Computed values

* CuAg2AsO4 in P1, No. 1: AM05 computed HOMO-LUMO gap 0.147 eV
* GaAgCa2N in P2_1/m, No. 11, (001)-oriented surface, film 7.4 angstroms in thickness: N12 work function 2.3 eV
* TaNb2SiC4 in P3m1, neutral C interstitial, 32-atom cell: r²SCAN DOS within ~0.4 eV of E_F 0.338 states/eV per atom
* Sn4CoSc in Fmmm, No. 69, substitutional Rh impurity at the Co site (Rh_Co), 1 out of 4: optB88-vdW (remark: doubtful: it includes the strain energy of another functional's geometry) energy of substitution -1.0 eV
* Ga3PdSr2 in P-6m2, No. 187, neutral interstitial H (H_i), calculated in a cell of 24 atoms: r²SCAN DOS within ~0.4 eV of E_F 0.489 states/eV per atom
* PbClBr in Pnma, No. 62, (110)-oriented surface, film 5.9 angstroms in thickness: HSEsol electron affinity 3.1 eV
* ZrTeS4 in C2/m, sheet, 2 layers: rVV10 (remark: doubtful) effective mass of electrons 0.22 m0
* ordered ScP0.5As0.5 in R-3m, No. 166, neutral interstitial Li (Li_i), relative to the pure elements, supercell of 28 atoms: HSE (remark: doubtful: it includes the strain energy of another functional's geometry) E_form 0.6 eV
* Cu3CaS3 in R-3, No. 148, substitutional Pb impurity at the Ca site (Pb_Ca), 1 out of 4: r²SCAN+SOC DOS within ~0.4 eV of E_F 0.600 states/eV per atom
* K3F2Br in Immm, No. 71, substitutional Se impurity at the Br site (Se_Br), 1 out of 5: r²SCAN total spin magnetic moment of the cell 1 μ_B, maximum local spin moment 0.818 μ_B
* Zn2HgCd3Te6 in P1, No. 1: MS-PBEl computed largest eigenvalue gap in the neighborhood of the Fermi level 0.598 eV, computed HOMO-LUMO gap 0.598 eV
* Al4Au2PtPdCa2 in Amm2, No. 38: r²SCAN-L computed energy band gap 0.0 eV